First-principles data

InGa3Te3S in P3m1, biaxial ε_∥ = -1%, (0001) plane | MN15 | computed electronic band gap: 2.49 eV
Al7P5As2 in R3m | HSE06 | computed electronic band gap: 1.90 eV